{"compound": "Mg3ZnO4", "space_group": "Pm-3m", "method": "DD-r2SCANH with spin-orbit coupling", "calculated band gap Eg [eV]": 5.92}
{"compound": "trigonal Ra7BaPd2Te2", "space_group": "P3m1", "system": "no spin", "method": "r2SCAN+rVV10", "calculated band gap Eg [eV]": 0.00}
{"compound": "triclinic Li3Cu3In6Sn2S14", "space_group": "P1", "method": "hybrid DFT (HSE06)", "calculated band gap Eg [eV]": 2.01}
{"compound": "orthorhombic Zn2MnO3", "space_group": "Cmc21", "method": "HSE06+D3", "calculated band gap Eg [eV]": 1.99}